Formula & Symmetry & System & Theory & Result \\
\hline
BaGeNi & Cmce, No. 64 & (001)-oriented surface, 11.6-Å-thick slab & r2SCAN & DOS within ~0.2 eV of E_F 0.908 states/eV per atom \\
In7As5Sb2 & I-4m2 & Pb substituting for In (site 4 of 4), 1 in 14 & r2SCAN & cell length a 4.439 Å; unit cell dimension c 43.84 Å; average nearest-neighbor distance at the 4-coordinate dopant site 2.808 Å; change in average atomic volume 1.649 % \\
AsCdSbSn & R3m, No. 160 & indium replacing cadmium, site fraction 1/7 & OFR2 & DOS within ~0.4 eV of E_F 0.150 states/eV per atom \\
RbScTe2 & R-3m & (11-20) surface, 10.6 Å film & r2SCAN & E_surf 0.40 J/m2 \\
NbW3Se4Te4 & Pm & - & r2SCAN+rVV10 & DOS within ~0.4 eV of E_F 0.347 states/eV per atom \\
LiN3 & R-3m, No. 166 & (11-20)-oriented surface, 8.1-Å-thick slab & r2SCAN & average distance from each atom to its closest neighbor 1.405 Å; slab thickness between the outermost nuclei 6.572 Å; smallest interatomic separation 1.175 Å \\
CaGe2O5 & Pbam, No. 55 & - & SOGGA11-X & calculated maximum bandgap in the neighbourhood of the Fermi energy 7.011 eV; calculated energy separation between the highest filled and lowest empty states 7.011 eV \\
Se2TeY4 & R-3m, No. 166 & phosphorus replacing selenium, x_P = 25% & PBEsol & DOS within ~0.4 eV of E_F 0.623 states/eV per atom \\